BLaPt₃ in P4mm by HSE06 → formation energy from the elements -1.03 eV/atom
ZnInAl10 in C2/m by M06-SX → density of states N(E) averaged over approximately E_F ± 0.4 eV 0.267 states/eV per atom
Al₇InN₈ in Cm, neutral Al vacancy (site 1 of 5), 32-atom simulation cell by PBEsol → net spin magnetic moment per cell 1 Bohr magnetons, largest single-site spin moment (m_max) 0.487 Bohr magnetons
Rh₃V₂ in Immm, (0 1 0) surface plane, 3.6 Å thick by PBEsol → density of states N(E) averaged over approximately E_F ± 0.2 eV 0.937 states/eV per atom
Al₃Ni₂Ru₂Ti in Amm2 by SOGGA11 → formation energy from the elements -0.69 eV/atom
Ag2BiSbF8 in I4/mmm by SCAN (remark: doubtful: it includes the strain energy of another functional's geometry) → formation energy from the elements -1.94 eV/atom
IrRh4 in I4/m, (110) surface, 4.2 Å film by EV93 → density of states N(E) averaged over approximately E_F ± 0.2 eV 2.244 states/eV per atom
AlCu₂Y₃ in P4/mmm, neutral Al vacancy, 24-atom simulation cell by LDA → density of states N(E) averaged over approximately E_F ± 0.4 eV 0.854 states/eV per atom
GeLiLuPd in F-43m, Ca substituting for Lu, site fraction 1/8 by BEEF-vdW (remark: doubtful: it includes the strain energy of another functional's geometry) → energy of substitution 0.39 eV
Cl₂H₂MgO in Pnma, (0 0 1) surface plane, 11.3 Å thick by HSE06 → theoretical energy gap 3.74 eV
CaMgPd, (100)-cut slab, around 14 angstroms thick, outermost magnesium swapped out for tin by HSE06 → theoretical energy gap 0.00 eV
NbSbZr in Pnma, (1 0 0) surface plane, 7.3 Å thick by r2SCAN+SOC → density of states N(E) averaged over approximately E_F ± 0.2 eV 0.760 states/eV per atom
Ge9C in R3m, (11-20) surface, 5.8 Å film by r2SCAN → density of states N(E) averaged over approximately E_F ± 0.2 eV 0.233 states/eV per atom
InAl2As3 in Cmc21, neutral Al-on-As antisite (next to 2 Al and 2 In), 36-atom cell, from the pure elements by r2SCAN+D3(BJ)-ATM (remark: doubtful: it includes the strain energy of another functional's geometry) → formation enthalpy 3.58 eV
OSi₃Ti₅ in P6₃/mcm, neutral Si vacancy, 36-atom simulation cell by r2SCAN → average outward breathing displacement of the defect's nearest neighbours -0.018 Å, largest displacement magnitude among host-lattice atoms 0.117 Å
MgNiP in P4/nmm, (100) surface, 9.4 Å film by r2SCAN+rVV10 → surface energy 1.36 J/m2
Hf2GaC in R-3m, (11-20) surface, 9.8 Å film by r2SCAN+SOC → WF 3.47 eV
In3Al5P6As2 in Pm, Hf substituting for In (site 2 of 3), 1 in 6 by HSE06 (remark: doubtful: it includes the strain energy of another functional's geometry) → energy of substitution 0.56 eV
Mo₃Nb₂ in R-3m by PBEsol → theoretical energy gap 0.00 eV
F₃Na₃O₃W in R3 by PBEsol → single-crystal elastic constant C44 26.14 GPa, Voigt-Reuss-Hill Poisson ratio ν_VRH 0.276, polycrystalline P-wave velocity 4.287 km/s, polycrystalline shear wave velocity 2.383 km/s, Debye temperature Θ_D from the average sound velocity 332.3 K
In₃SSe₂ in C2/m, I substituting for S, site fraction 1/6 by r2SCAN+D3(BJ) → lattice parameter along the a axis 11.98 Å, cell length b 4.113 Å, unit-cell parameter c 13.35 Å, ⟨d⟩ from the doped site to its 3 NNs 3.079 Å, ΔV_atom/V_atom -1.064 %
In₃SbTe₆ in P2₁/m, I substituting for Te (site 1 of 6), site fraction 1/24 by rVV10 → energy of substitution -0.31 eV
zinc orthosilicate-II, Be substituting for Si, site fraction 1/6 by r2SCAN → net spin magnetic moment per cell 2 Bohr magnetons, largest single-site spin moment (m_max) 0.358 Bohr magnetons
B11 TiAg in P4/nmm, Sn substituting for Ag, 1 in 16 by r2SCAN+SOC → density of states N(E) averaged over approximately E_F ± 0.4 eV 0.552 states/eV per atom
Ca₃Cu₃Zn₈ in C2/m by r2SCAN → lattice parameter along the a axis 13.24 Å, cell length b 9.117 Å, unit-cell parameter c 4.273 Å
HfTiAsP in P63mc, Se substituting for P, 1 in 8 by PET-OMAD-S (machine-learned potential) → energy of substitution 0.72 eV
calcium metavanadate in C2/m, Cr substituting for vanadium, 8.33% Cr doping by TASK → net spin magnetic moment per cell 1 Bohr magnetons, largest single-site spin moment (m_max) 1.152 Bohr magnetons
P₄PdSr₃ in Immm, Na substituting for Sr (8-fold site), site fraction 1/12 by HSE06 (remark: doubtful: it includes the strain energy of another functional's geometry) → energy of substitution 2.05 eV
Al₃Rh₂Ti in P4/mmm by PBEsol → frequency of the lowest Γ-point optical mode (negative values denote imaginary frequencies) 116.5 cm^-1
La3RhAg2In3 in P31m, neutral In-on-Ag antisite, 27-atom cell by r2SCAN+SOC → density of states N(E) averaged over approximately E_F ± 0.4 eV 0.779 states/eV per atom
Al₄Ga₄Se₅Te₃ in P3m1, neutral Se vacancy (site 3 of 5), 48-atom cell, chemical potentials of the pure elements by r2SCAN+D3(BJ) → formation enthalpy 4.16 eV
RhPt5 in P4/mmm, (110) surface, 5.8 Å film by r2SCAN → WF 5.64 eV